Calculated properties

Within PBEsol+D3(BJ), cubic ordered Ga$_{0.25}$In$_{0.75}$N [No. 215] is found to have an atomic volume of 14.2 Å³ per atom.
orthorhombic ZrTaC$_2$ (zirconium tantalum carbide) [No. 47] was studied in DFT-PBEsol, where its atomic volume equals 12.2 Å³ per atom.